Relaxed structures from a DFT study of interstitial Ga near the interface of amorphous Al2O3 on amorphous InGaZn4O7

They can include metastable forms and reference structures, such as a clean host or a free molecule. Learned potentials proposed many of the starting structures, and made any amorphous part.

A periodic cell (Al52Ga12In11O155Zn44, charge +2, net moment 1 μB), relaxed in r2SCAN:
274
Lattice="11 0 0 0 11 0 0 0 25.5228" pbc="T T T"
Al 3.654 1.373 0.023
Zn 3.581 4.369 0.058
O 5.538 3.901 0.183
O 8.607 7.757 0.18
Zn 0.593 1.353 0.268
Al 10.728 4.579 0.36
Zn 5.125 8.644 0.429
Ga 6.67 0.508 0.537
Zn 2.248 7.037 0.455
Zn 10.55 7.878 0.461
O 7.043 9.74 0.602
In 7.614 5.822 0.708
O 3.238 8.886 0.802
Zn 8.635 2.321 1.443
O 3.018 5.595 1.406
O 6.046 7.202 1.445
O 3.94 1.904 1.677
O 10.434 1.56 1.833
O 6.886 1.383 2.134
O 7.761 3.991 2.068
O 10.883 4.465 2.139
O 0.915 7.587 2.067
In 7.777 8.45 2.15
In 5.703 3.194 2.3
Zn 4.493 6.499 2.381
Zn 1.391 5.667 2.591
O 8.733 6.589 2.554
Zn 2.386 8.911 2.668
Zn 10.726 10.893 2.801
Ga 3.07 0.964 3.045
O 9.568 9.345 2.979
O 1.687 10.7 2.984
Zn 0.342 2.774 3.189
O 4.879 4.865 3.337
Zn 10.522 7.663 3.505
O 3.822 7.894 3.607
In 8.946 4.813 3.654
O 6.984 9.578 3.68
Zn 6.36 0.588 3.837
O 2.17 2.431 3.802
O 4.437 10.962 3.76
O 5.442 2.466 4.427
Zn 5.257 8.982 4.429
O 1.95 5.468 4.456
Ga 8.689 10.011 4.634
O 10.191 3.362 4.715
In 3.419 3.847 4.689
O 10.313 0.168 4.791
Zn 5.749 5.778 4.833
O 0.991 8.404 4.782
O 9.956 6.345 5.038
Zn 2.645 7.276 5.067
Zn 1.083 10.364 5.179
O 7.567 5.019 5.283
O 7.695 0.44 5.361
Zn 4.391 0.65 5.619
O 6.38 7.41 5.563
In 0.362 4.845 5.764
Zn 9.439 1.608 5.872
Ga 8.154 6.878 5.918
O 8.942 8.67 5.886
O 2.527 0.331 6.093
O 4.67 4.677 6.09
In 6.462 3.266 6.176
O 5.02 9.788 6.204
In 10.832 8.009 6.534
O 1.856 3.617 6.648
O 3.304 7.71 6.821
Zn 1.536 1.687 6.929
Zn 6.662 10.768 6.893
O 5.47 1.457 7.082
O 8.205 2.47 7.149
Zn 5.397 8.138 7.216
Zn 2.987 9.654 7.23
O 0.892 9.557 7.371
O 0.549 6.223 7.453
O 10.736 1.514 7.55
O 8.658 6.819 7.76
Zn 4.65 5.111 7.959
O 6.2 3.998 8.25
Zn 2.334 6.854 8.207
O 6.79 9.57 8.407
Zn 4.215 1.204 8.534
Zn 9.697 2.879 8.482
Ga 1.952 3.848 8.504
O 5.568 6.745 8.537
Zn 0.074 10.851 8.512
Zn 6.941 2.254 8.712
Zn 7.252 5.613 8.756
O 2.564 2.145 8.895
Zn 10.178 5.766 8.882
O 3.886 10.302 8.864
O 3.073 5.168 9.103
In 8.353 8.432 9.177
O 8.751 4.468 9.283
O 0.362 4.024 9.393
O 9.56 10.114 9.651
O 5.672 1.351 9.939
O 2.186 7.774 9.855
Zn 5.679 10.19 9.988
O 8.587 2.01 10.102
O 1.181 10.992 10.179
O 10.221 7.123 10.338
Zn 5.511 7.238 10.393
O 7.475 7.062 10.494
In 2.858 9.605 10.563
Ga 8.536 0.302 10.722
Ga 8.324 3.702 10.946
In 2.124 1.715 10.96
Ga 0.902 7.28 11.02
Zn 3.429 5.123 11.077
O 4.731 8.817 11.194
Zn 10.871 10.056 11.24
Zn 0.267 4.37 11.31
O 7.172 10.289 11.274
Ga 5.315 2.425 11.365
O 6.554 3.802 11.415
O 3.633 3.212 11.499
O 3.439 0.268 11.739
O 9.487 4.828 11.853
Zn 8.812 6.829 11.885
O 1.607 5.76 11.958
O 4.83 6.121 11.95
O 0.52 2.561 12.134
O 0.92 8.757 12.111
O 9.646 0.167 12.259
Zn 6.246 5.171 12.8
Zn 4.778 7.885 12.942
Ga 10.059 1.753 13.043
Zn 7.598 9.662 13.002
O 8.435 2.647 13.125
O 5.445 1.621 13.155
Al 3.904 0.566 13.38
O 8.944 8.281 13.381
O 7.815 5.971 13.634
Al 2.009 6.169 13.718
Zn 9.123 4.611 13.776
O 3.044 7.595 13.828
Zn 10.835 8.555 13.752
O 2.803 1.754 13.95
Zn 1.448 3.111 13.858
Zn 4.181 3.216 14.08
O 6.304 8.42 14.089
Ga 6.956 2.222 14.176
O 2.673 4.613 14.286
O 6.079 3.964 14.438
O 0.496 6.809 14.39
O 4.127 10.096 14.382
O 10.697 4.024 14.524
O 7.094 10.828 14.575
Al 7.787 7.396 14.749
O 10.708 1.446 14.75
O 1.185 9.778 14.781
Al 2.777 8.973 14.888
Al 5.731 9.818 15.24
Al 0.232 10.992 15.618
O 7.717 1.88 15.843
Al 10.723 2.919 15.851
Al 8.037 0.146 16.04
Al 6.058 5.013 15.966
O 9.235 7.529 15.984
O 9.597 10.29 15.959
O 4.186 2.989 16.063
O 4.351 5.526 16.147
O 6.756 6.632 16.057
Al 0.169 6.744 16.109
Al 2.953 4.339 16.186
O 1.457 3.184 16.298
O 1.828 5.918 16.544
O 3.174 8.394 16.528
O 5.232 0.179 16.642
O 6.516 9.062 16.675
O 7.478 4.351 16.923
Al 9.734 8.873 17.027
O 0.71 0.678 17.099
O 0.415 8.305 17.072
Al 4.73 1.798 17.173
O 9.688 2.962 17.224
O 10.438 5.591 17.246
Al 3.519 6.597 17.336
Al 7.869 2.641 17.471
Al 1.614 2.018 17.642
Al 8.707 5.422 17.667
Al 6.462 7.527 17.69
O 7.716 0.058 17.792
Al 1.973 8.712 17.838
Al 6.079 10.307 18.013
O 3.231 1.565 18.134
O 6.106 2.5 18.125
Ga 1.03 4.981 18.102
O 2.926 4.509 18.199
O 5.056 6.573 18.351
O 7.783 6.659 18.555
O 2.508 7.265 18.665
O 9.482 9.444 18.688
O 0.802 3.117 18.802
O 2.256 10.099 18.836
O 5.904 8.843 19.017
O 8.623 1.94 19.115
Al 8.912 0.165 19.241
Al 10.005 3.043 19.155
O 9.117 4.587 19.23
O 5.177 0.223 19.412
Al 3.41 0.329 19.361
Al 5.937 3.091 19.762
Al 2.871 4.201 19.965
O 1.091 5.466 19.96
Al 5.306 6.004 20.002
O 6.518 4.733 20.069
Al 10.022 8.55 20.092
O 10.693 0.344 20.234
Al 8.16 5.705 20.224
O 0.76 8.495 20.158
O 4.186 3.041 20.256
Al 2.059 7.151 20.365
Al 1.177 10.234 20.449
O 9.375 7.027 20.484
Al 5.096 8.662 20.578
O 7.826 10.751 20.598
O 3.72 5.632 20.654
O 2.48 0.44 20.838
O 10.49 3.061 20.948
Al 6.216 0.329 20.965
O 3.363 8.382 20.994
O 6.195 2.082 21.198
O 5.952 7.19 21.156
Al 0.491 4.455 21.335
Al 10.775 1.475 21.693
O 2.177 3.916 21.714
O 9.604 9.215 21.682
O 5.365 9.961 21.694
Al 4.604 2.574 21.951
O 8.394 5.608 22.07
O 1.889 6.676 22.106
Al 9.088 7.338 22.227
Al 8.475 10.48 22.281
O 0.951 10.181 22.396
Al 3.368 5.372 22.508
Al 2.409 0.366 22.631
O 9.287 1.14 22.558
O 4.097 1.115 22.754
O 4.783 4.096 22.843
Al 3.052 8.092 22.783
O 1.164 1.74 22.857
O 10.816 4.84 22.928
O 6.892 0.316 23.005
O 7.683 8.009 23.005
O 4.286 6.839 23.136
Al 6.049 7.244 23.1
O 10.507 7.514 23.287
O 7.588 3.401 23.415
Al 8.982 4.611 23.366
Al 10.673 9.335 23.426
Al 5.126 10.529 23.43
O 3.299 9.851 23.485
Al 7.942 1.679 23.574
Al 0.883 6.366 23.658
Al 1.663 3.286 23.759
O 9.027 9.965 23.944
O 2.301 5.035 23.967
Al 6.097 4.257 24.058
O 5.788 8.862 24.128
O 6.601 5.915 24.226
O 2.018 7.845 24.235
Al 7.753 8.908 24.599
O 3.094 2.747 24.667
Al 2.167 9.58 25.025
O 5.08 0.411 25.098
O 0.451 3.169 25.103
O 9.122 4.745 25.137
O 0.359 9.511 25.12
O 8.033 1.489 25.294
O 2.196 0.366 25.382
O 0.413 6.126 25.409

A periodic cell (Al52Ga12In11O155Zn44, charge +2, net moment 1 μB), relaxed in r2SCAN:
274
Lattice="11 0 0 0 11 0 0 0 25.5228" pbc="T T T"
Al 3.627 1.359 0.028
Zn 3.535 4.363 0.052
O 5.499 3.89 0.182
O 8.582 7.748 0.177
Zn 0.566 1.343 0.253
Al 10.698 4.566 0.348
Zn 5.106 8.641 0.414
Ga 6.65 0.496 0.526
Zn 2.233 7.026 0.466
Zn 10.526 7.888 0.462
O 7.016 9.726 0.586
In 7.59 5.814 0.698
O 3.224 8.88 0.81
Zn 8.617 2.307 1.435
O 2.993 5.585 1.422
O 6.027 7.191 1.434
O 3.926 1.894 1.683
O 10.42 1.556 1.845
O 6.866 1.371 2.126
O 7.757 3.982 2.074
O 10.859 4.459 2.136
O 0.897 7.594 2.086
In 7.759 8.45 2.136
In 5.694 3.193 2.286
Zn 4.471 6.504 2.374
Zn 1.361 5.671 2.588
O 8.713 6.593 2.56
Zn 2.378 8.917 2.668
Zn 10.725 10.893 2.819
Ga 3.053 0.961 3.049
O 9.551 9.354 2.97
O 1.676 10.697 3.01
Zn 0.336 2.771 3.182
O 4.875 4.874 3.327
Zn 10.502 7.677 3.526
In 8.948 4.816 3.649
O 3.813 7.899 3.611
O 6.961 9.578 3.666
Zn 6.328 0.604 3.846
O 2.164 2.435 3.81
O 4.412 10.978 3.795
O 5.46 2.497 4.401
O 1.958 5.461 4.446
Zn 5.259 8.965 4.448
Ga 8.66 10.011 4.621
O 10.205 3.369 4.714
In 3.434 3.842 4.671
O 10.294 0.165 4.805
Zn 5.742 5.772 4.829
O 0.955 8.387 4.818
O 9.964 6.315 5.037
Zn 2.626 7.29 5.065
O 7.565 5.023 5.272
Zn 1.034 10.332 5.251
O 7.675 0.438 5.358
O 6.366 7.399 5.572
Zn 4.342 0.589 5.661
In 0.384 4.83 5.747
O 8.935 8.645 5.832
Zn 9.437 1.582 5.908
Ga 8.138 6.864 5.92
O 4.656 4.676 6.088
O 2.489 0.289 6.157
In 6.46 3.258 6.174
O 5.035 9.78 6.212
In 10.79 7.965 6.574
O 1.853 3.588 6.65
O 3.297 7.725 6.81
Zn 6.65 10.796 6.908
Zn 1.522 1.667 6.974
O 5.433 1.471 7.054
O 8.213 2.486 7.132
Zn 5.396 8.159 7.242
Zn 2.926 9.626 7.341
O 0.59 6.182 7.418
O 0.827 9.539 7.395
O 10.729 1.5 7.585
O 8.72 6.858 7.742
Zn 4.688 5.137 7.956
O 6.242 4.041 8.213
Zn 2.369 6.814 8.189
O 6.774 9.589 8.41
Zn 9.698 2.875 8.523
Ga 1.974 3.842 8.504
O 5.584 6.766 8.55
Zn 4.236 1.204 8.553
Zn 0.076 10.843 8.598
Zn 6.982 2.338 8.76
Zn 7.288 5.627 8.846
O 2.594 2.157 8.938
Zn 10.211 5.731 8.883
O 3.878 10.318 8.92
O 3.116 5.134 9.11
In 8.372 8.49 9.159
O 8.781 4.471 9.344
O 0.383 4.028 9.371
O 9.546 10.141 9.671
O 2.345 7.769 9.806
O 5.679 1.396 9.931
Zn 5.698 10.225 10.035
O 8.55 2.039 10.058
O 10.372 7.171 10.193
O 1.174 10.983 10.236
O 7.513 7.075 10.436
Zn 5.526 7.308 10.396
In 2.851 9.633 10.664
Ga 8.553 0.36 10.775
Ga 1.023 7.306 10.945
In 2.138 1.712 10.984
Ga 8.404 3.684 11.08
Zn 3.501 5.131 11.092
Zn 0.366 4.387 11.309
O 4.748 8.857 11.257
O 7.189 10.315 11.298
Ga 5.417 2.461 11.383
O 6.586 3.908 11.351
Zn 10.809 10.036 11.379
O 3.735 3.239 11.65
Zn 8.964 6.936 11.734
O 9.591 4.951 11.829
O 3.435 0.326 11.853
O 1.683 5.789 11.924
O 4.9 6.152 11.945
O 1.166 8.802 12.016
O 0.705 2.673 12.143
O 9.731 0.405 12.186
Zn 6.434 5.31 12.749
O 9.362 8.601 12.696
O 8.428 2.672 12.882
Zn 4.721 7.86 12.967
Zn 7.734 9.596 12.995
O 5.63 1.584 13.101
Ga 10.155 1.969 13.109
Al 4.095 0.564 13.441
O 7.959 6.182 13.631
Zn 0.009 8.6 13.65
Al 1.945 6.092 13.73
Zn 4.171 3.393 13.834
Zn 9.578 5.17 13.782
O 2.991 7.504 13.898
Ga 7.039 2.441 14.069
O 6.302 8.297 14.13
Zn 1.521 2.68 14.157
O 0.261 6.648 14.193
O 3.2 1.75 14.299
O 10.523 3.656 14.35
O 6.044 4.07 14.319
O 2.595 4.531 14.294
O 0.201 1.201 14.377
O 4.186 9.993 14.361
O 7.18 10.621 14.586
Al 2.835 8.903 14.941
O 1.218 9.596 14.86
Al 7.551 7.288 14.962
Al 5.768 9.756 15.245
Al 0.349 10.99 15.555
O 7.745 1.906 15.709
O 9.086 7.78 15.829
Al 8.11 0.208 15.923
O 9.681 10.421 15.927
Al 10.95 6.763 15.962
Al 10.648 3.715 16.075
Al 5.793 4.742 16.055
O 4.244 5.709 16.087
O 4.468 3.306 16.233
Al 2.896 4.434 16.178
O 1.416 3.26 16.302
O 1.62 5.999 16.325
O 6.8 6.353 16.256
O 9.871 5.365 16.363
O 5.267 0.166 16.568
O 3.139 8.389 16.622
O 6.377 8.92 16.702
O 7.276 4.113 16.983
Al 9.673 8.998 16.971
O 0.878 0.527 17.072
Al 4.752 1.799 17.099
O 0.262 8.213 17.067
O 9.774 2.795 17.234
Al 3.502 6.646 17.38
Al 7.878 2.484 17.493
Al 8.386 5.39 17.452
Al 1.549 2.005 17.593
O 7.73 0.074 17.688
Al 6.394 7.5 17.815
Al 1.826 8.707 17.819
O 3.229 1.558 17.997
Al 6.073 10.293 17.978
O 2.852 4.709 18.121
O 6.114 2.287 18.182
Ga 1.052 5.481 18.184
O 4.958 6.616 18.459
O 7.739 6.627 18.574
O 2.278 7.175 18.632
O 9.447 9.464 18.669
O 2.222 10.034 18.854
O 0.986 2.976 18.976
O 9.149 4.619 19.01
O 8.666 1.939 19.135
Al 10.085 3.068 19.099
O 5.988 8.849 19.073
Al 8.913 0.176 19.243
Al 3.34 0.34 19.278
O 5.096 0.14 19.37
Al 5.859 3.049 19.724
Al 2.665 4.102 19.866
O 6.48 4.683 20.021
O 1.1 5.423 20.108
Al 8.201 5.647 20.128
Al 5.229 5.925 20.076
Al 9.982 8.539 20.062
O 10.658 0.316 20.243
O 4.077 3.026 20.188
O 0.72 8.471 20.159
O 9.379 6.996 20.448
Al 2.031 7.125 20.422
Al 1.151 10.212 20.444
Al 5.082 8.634 20.577
O 7.775 10.768 20.565
O 3.615 5.552 20.651
O 2.449 0.437 20.799
Al 6.14 0.303 20.9
O 10.41 3.089 20.948
O 3.345 8.332 20.981
O 6.079 2.047 21.169
O 5.89 7.143 21.18
Al 0.447 4.414 21.416
O 9.539 9.192 21.65
Al 10.72 1.484 21.663
O 5.332 9.943 21.689
O 2.124 3.846 21.824
Al 4.49 2.561 21.903
O 8.39 5.554 22
O 1.866 6.683 22.159
Al 9.06 7.304 22.189
Al 8.427 10.477 22.25
O 0.942 10.121 22.374
O 9.242 1.129 22.537
Al 3.313 5.336 22.513
Al 2.368 0.34 22.594
O 4.033 1.103 22.75
O 4.736 4.067 22.823
Al 3.031 8.071 22.804
O 1.097 1.686 22.861
O 6.856 0.3 23.01
O 10.769 4.834 22.983
O 7.661 7.945 23.005
Al 6.017 7.207 23.098
O 4.252 6.803 23.155
O 10.473 7.501 23.27
O 7.543 3.377 23.41
Al 8.92 4.603 23.361
Al 10.638 9.318 23.404
Al 5.099 10.528 23.416
O 3.272 9.835 23.487
Al 7.907 1.658 23.567
Al 1.642 3.261 23.737
Al 0.847 6.363 23.686
O 8.989 9.945 23.913
Al 6.047 4.22 24.043
O 2.27 5.032 24.008
O 5.767 8.84 24.113
O 6.589 5.869 24.208
O 1.991 7.841 24.267
Al 7.724 8.884 24.573
O 3.058 2.727 24.674
Al 2.138 9.573 25.031
O 5.054 0.402 25.094
O 0.427 3.154 25.1
O 9.083 4.723 25.14
O 0.323 9.513 25.104
O 8.019 1.475 25.29
O 2.172 0.345 25.434
O 0.37 6.13 25.433

A periodic cell (Al52Ga12In11O155Zn44, charge +3), relaxed in r2SCAN:
274
Lattice="11 0 0 0 11 0 0 0 25.5228" pbc="T T T"
Al 3.649 1.349 0.053
Zn 3.596 4.346 0.051
O 5.553 3.902 0.195
O 8.633 7.754 0.187
Zn 0.597 1.306 0.341
Al 10.727 4.578 0.393
Zn 10.576 7.873 0.446
Zn 5.141 8.631 0.431
Ga 6.673 0.498 0.535
Zn 2.267 7.035 0.465
O 7.054 9.73 0.596
In 7.638 5.825 0.707
O 3.252 8.871 0.8
Zn 8.636 2.303 1.447
O 3.027 5.578 1.396
O 6.063 7.189 1.445
O 3.948 1.9 1.698
O 10.426 1.55 1.884
O 6.887 1.371 2.137
O 7.789 3.987 2.075
O 0.92 7.588 2.074
In 7.788 8.453 2.15
O 10.883 4.48 2.172
In 5.726 3.197 2.299
Zn 4.496 6.503 2.37
Zn 1.406 5.674 2.592
O 8.745 6.595 2.564
Zn 2.393 8.924 2.664
Zn 10.741 10.886 2.858
O 9.566 9.351 2.993
O 1.692 10.704 2.978
Ga 3.067 0.963 3.06
Zn 0.344 2.776 3.208
O 4.888 4.873 3.326
Zn 10.521 7.668 3.518
O 3.822 7.896 3.602
In 8.96 4.819 3.664
O 6.971 9.576 3.672
O 2.173 2.433 3.82
O 4.424 10.975 3.801
Zn 6.34 0.6 3.852
O 5.47 2.496 4.406
Zn 5.265 8.967 4.449
O 1.974 5.461 4.453
Ga 8.664 10.004 4.637
O 10.206 3.368 4.732
In 3.446 3.84 4.666
O 10.301 0.161 4.828
Zn 5.743 5.778 4.83
O 0.966 8.388 4.814
O 9.973 6.32 5.047
Zn 2.639 7.293 5.061
O 7.567 5.03 5.277
Zn 1.03 10.323 5.29
O 7.678 0.431 5.369
O 6.364 7.404 5.573
Zn 4.347 0.59 5.666
In 0.391 4.836 5.75
Zn 9.43 1.581 5.913
Ga 8.134 6.867 5.93
O 8.933 8.643 5.853
O 4.657 4.679 6.084
O 2.492 0.298 6.161
In 6.458 3.265 6.175
O 5.027 9.778 6.217
In 10.793 7.962 6.568
O 1.839 3.588 6.664
O 3.291 7.724 6.813
Zn 6.648 10.784 6.911
Zn 1.504 1.669 6.965
O 5.432 1.468 7.067
O 8.2 2.48 7.135
Zn 5.391 8.152 7.238
Zn 2.931 9.626 7.334
O 0.577 6.182 7.431
O 0.823 9.543 7.392
O 10.719 1.494 7.598
O 8.692 6.848 7.755
Zn 4.667 5.127 7.953
O 6.22 4.03 8.221
Zn 2.355 6.823 8.191
O 6.766 9.578 8.415
Zn 4.203 1.204 8.543
Zn 9.679 2.868 8.516
Ga 1.941 3.84 8.515
O 5.562 6.76 8.548
Zn 0.061 10.832 8.605
Zn 6.944 2.306 8.735
Zn 7.263 5.63 8.825
Zn 10.191 5.732 8.879
O 3.848 10.321 8.925
O 2.573 2.162 8.96
O 3.09 5.139 9.098
In 8.355 8.472 9.182
O 8.758 4.467 9.312
O 0.361 4.027 9.401
O 9.535 10.128 9.687
O 2.3 7.781 9.808
O 5.647 1.386 9.929
Zn 5.67 10.22 10.02
O 8.518 2.032 10.06
O 10.321 7.171 10.2
O 1.13 10.986 10.262
Zn 5.503 7.316 10.386
O 7.484 7.058 10.459
Ga 8.515 0.343 10.749
In 2.819 9.639 10.666
Ga 0.972 7.323 10.938
In 2.092 1.718 10.992
Ga 8.353 3.697 11.018
Zn 3.455 5.148 11.058
O 4.721 8.866 11.245
Zn 0.322 4.39 11.338
O 7.169 10.282 11.281
Ga 5.361 2.462 11.36
O 6.545 3.897 11.352
Zn 10.78 10.044 11.415
O 3.689 3.258 11.658
O 9.534 4.937 11.819
Zn 8.938 6.917 11.766
O 3.385 0.328 11.859
O 1.639 5.803 11.916
O 4.836 6.168 11.926
O 1.119 8.795 12.04
O 9.644 0.385 12.213
O 0.65 2.664 12.176
Zn 6.336 5.308 12.727
O 9.326 8.544 12.784
O 8.401 2.756 12.935
Zn 4.729 7.892 12.952
Zn 7.729 9.605 12.987
O 5.58 1.577 13.07
Ga 10.1 1.936 13.114
Al 4.051 0.571 13.442
O 7.878 6.13 13.638
Zn 9.216 4.826 13.745
Al 1.962 6.132 13.686
Zn 10.997 8.551 13.704
Zn 4.091 3.423 13.801
O 3.027 7.525 13.89
Ga 6.946 2.438 14.042
O 6.297 8.306 14.137
Zn 1.463 2.679 14.158
O 3.151 1.77 14.28
O 5.961 4.082 14.315
O 2.545 4.584 14.335
O 0.117 1.207 14.425
O 10.464 3.654 14.397
O 0.414 6.71 14.364
O 4.172 10.014 14.38
O 7.152 10.647 14.562
Al 2.82 8.91 14.944
O 1.212 9.618 14.882
Al 7.541 7.276 14.954
Al 5.765 9.766 15.235
Al 0.31 10.973 15.576
O 7.653 1.903 15.657
Al 8.102 0.217 15.892
O 9.079 7.684 15.881
O 9.642 10.366 15.913
Al 10.57 3.619 16.116
Al 5.733 4.766 16.06
Al 10.946 6.693 16.061
O 4.412 3.313 16.23
Al 2.857 4.413 16.19
O 4.146 5.71 16.151
O 6.705 6.391 16.233
O 1.388 3.201 16.255
O 5.202 0.188 16.614
O 9.935 5.286 16.554
O 3.098 8.361 16.62
O 1.464 5.789 16.684
O 6.461 8.993 16.7
O 7.243 4.138 16.959
Al 9.658 8.957 16.98
O 0.799 0.526 17.11
Al 4.693 1.835 17.137
O 0.248 8.173 17.137
O 9.605 2.687 17.23
Al 7.762 2.445 17.423
Al 8.371 5.379 17.484
Al 3.545 6.713 17.45
Al 1.495 2.001 17.578
O 7.718 0.209 17.677
Al 6.414 7.535 17.782
Al 1.82 8.694 17.876
Al 6.066 10.344 17.983
O 3.165 1.621 18.072
O 6.071 2.327 18.167
O 2.943 4.525 18.289
Ga 1.14 5.058 18.357
O 5.032 6.585 18.452
O 7.738 6.649 18.556
O 9.398 9.53 18.646
O 0.684 3.198 18.686
O 2.396 7.222 18.701
O 2.257 10.075 18.851
O 9.18 4.682 19.018
O 5.925 8.874 19.035
Al 9.902 3.07 19.112
Al 8.866 0.244 19.239
O 8.437 2.04 19.244
Al 3.378 0.366 19.306
O 5.137 0.189 19.416
Al 6.192 2.967 19.791
Al 3.142 4.079 19.986
O 0.802 5.677 20.04
O 6.644 4.675 20.069
Al 5.418 5.943 20.062
O 0.69 8.576 20.104
Al 9.943 8.644 20.058
O 10.647 0.409 20.185
Al 8.264 5.703 20.152
O 4.388 2.925 20.256
O 9.295 7.129 20.441
Al 1.916 7.225 20.404
Al 1.149 10.302 20.416
Al 5.072 8.626 20.572
O 7.812 10.721 20.582
O 3.854 5.537 20.69
O 2.447 0.521 20.79
Al 6.188 0.256 20.947
O 10.448 3.095 20.895
O 3.335 8.355 20.987
O 5.983 7.187 21.172
O 6.316 1.994 21.281
Al 0.509 4.442 21.312
O 2.198 3.905 21.516
Al 10.748 1.52 21.672
O 9.621 9.252 21.689
O 5.358 9.909 21.708
Al 4.72 2.521 21.972
O 8.53 5.569 22.014
O 1.921 6.649 22.105
Al 9.108 7.33 22.204
O 0.95 10.225 22.349
Al 8.47 10.48 22.292
O 9.272 1.147 22.542
Al 3.404 5.335 22.483
Al 2.411 0.392 22.589
O 4.116 1.083 22.738
O 1.153 1.784 22.839
Al 3.083 8.062 22.787
O 4.813 4.044 22.864
O 10.889 4.739 22.964
O 7.716 7.984 23.017
O 6.903 0.251 23.058
O 4.311 6.804 23.136
Al 6.072 7.237 23.106
O 10.55 7.494 23.235
O 7.611 3.4 23.421
Al 9.026 4.585 23.362
Al 10.688 9.334 23.39
Al 5.129 10.499 23.442
O 3.288 9.841 23.477
Al 7.927 1.667 23.568
Al 0.912 6.335 23.654
Al 1.609 3.258 23.843
O 2.316 4.971 23.914
O 9.054 9.959 23.948
Al 6.125 4.248 24.072
O 5.796 8.833 24.131
O 6.641 5.9 24.214
O 2.047 7.809 24.235
Al 7.78 8.903 24.598
O 3.076 2.715 24.695
Al 2.185 9.565 25.015
O 5.071 0.389 25.111
O 9.141 4.749 25.137
O 0.383 9.486 25.081
O 0.441 3.134 25.195
O 8.027 1.492 25.294
O 2.193 0.341 25.425
O 0.441 6.104 25.407
